Si(100)-(2×1):H,OH (one of each per dimer, OH at the same end of every dimer in a row), band of the bend of OH bonded to Si (mixed with the Si-O stretch of OH bonded to Si; motion of the slab's own bonds; 4 modes per cell), A_cell = 1.2 nm² / r2SCAN+rVV10 / harmonic vibrational frequency of the band's lowest mode: 890 cm^-1 / max. harmonic freq. in the band: 915 cm^-1
V_O near the a-SiO2/a-InGaZnO4 interface, model 2, z = 0.4 Å into amorphous SiO2, with z = 0 at interface 1 / TASK (remark: one site in one model; one charge is only metastable; includes a wider rearrangement of the stack; the same calculation in HSE06 missed its lab check) / 0/-1 CTL referenced to the VBM of amorphous InGaZnO4: 3.72 eV / 0/-2 CTL referenced to the VBM of amorphous InGaZnO4: 3.22 eV
non-crystalline In–Ga–Zn oxide with [In]:[Ga]:[Zn] = 3:2:1, O atom (bonded to 2 In, 1 Ga and 1 Zn; 3.24 Å from the defect) at an O vacancy (charge 0; the missing O was bonded to 1 In, 1 Ga and 1 Zn; nearest metals Zn at 2.1 Å, In at 2.3 Å, Ga at 2.5 Å, Ga at 2.6 Å and Zn at 3.2 Å) / r²SCAN (remark: such values missed their lab check; a learned potential made the glass) / NQCC C_Q for ¹⁷O: 2.68 MHz / η (EFG): 0.09
orthorhombic NiSi (space group Pnma, no. 62), randomly placed Ag atoms on Ni sites, 3.1 defects per 100 lattice sites, i.e. 6% of the Ni sublattice / GGA-PBEsol / typical d_NN(Ag–Ag): 4.18 Å / typical separation of Ag from its nearest Ni neighbour: 2.68 Å / typical separation of Ag from its nearest Si neighbour: 2.41 Å / typical d_NN(Ni–Ni): 2.64 Å / typical separation of Ni from its nearest Si neighbour: 2.27 Å / typical d_NN(Si–Si): 2.64 Å